Calculated properties

We ran HSE06//r2SCAN+rVV10 on the reaction 1/2 Cl2(g) → Cl(surface) on initially bare 4H-SiC(11-20), after adsorbing 11.2 Cl per nm² (1.07 nm² cell) (remark: r2SCAN+rVV10 missed its lab check on metals; a rebuilt layer, which a real surface needn't reach) and found that its mean ΔE$_{rxn}$ from zero up to this coverage is -1.79 eV and its average reaction energy from 7.5 per nm² to this coverage is -1.26 eV.